{"formula": "FeCl2 (10-14)", "case": "top Fe atom (originally bonded to 5 Cl) carrying 2 I (the surface has 2 Cl fewer), surface area of 1.50 nm² per cell", "xc": "r2SCAN+rVV10", "Bader charge of the Fe atom [e]": 1.15, "total Bader charge of the ligands [e]": -0.93, "outward displacement of the Fe atom [Å]": 0.02, "length of the Fe atom's shortest bond to the surface [Å]": 2.34, "number of the Fe atom's remaining bonds to the surface": 3}
{"formula": "FeF3(01-12) at its fivefold site", "case": "top Fe atom (originally bonded to 5 F) carrying 1 acac (the surface has 1 F fewer), 1.33 nm² cell", "xc": "r2SCAN+rVV10", "Bader charge of the Fe atom [e]": 2.06, "total Bader charge of the ligands [e]": -0.35, "outward displacement of the Fe atom [Å]": 0.19, "length of the Fe atom's shortest bond to the surface [Å]": 1.93, "number of the Fe atom's remaining bonds to the surface": 5}